DFT results

At the GGA-PBEsol level, cubic BiPb₂TaO₆ (space group Fm3̄m, #225) shows a mass per unit volume of 9.731 g/cc, an avg. NN distance r_NN of 2.211 angstrom, a lattice parameter along the a axis of 8.502 angstrom and a mean distance between the bismuth site and the 6 closest atoms of 2.277 angstrom.

At the GGA-PBE level, Ba2SrTi3O9 (space group Pm) (+1.6% biaxial strain in the (001) plane) shows a lattice parameter along the a axis of 4.130 angstrom, a unit-cell parameter b of 4.030 angstrom, a cell parameter along the c axis of 11.93 angstrom, a mass per unit volume of 5.434 g/cc, an avg. NN distance r_NN of 2.069 angstrom and a min. Sr–1NN distance of 2.653 angstrom.

According to PBE+D3(BJ), trigonal Mo₂SeTe₃ (space group P3m1, #156) (+1% uniaxial strain along [11-20]) has a mean ε_trans of -0.190 %.

According to GGA-PBEsol, tetragonal InSb₂AlN₄ (space group P4̄m2, #115) has an atomic volume of 15.4 Å3/atom.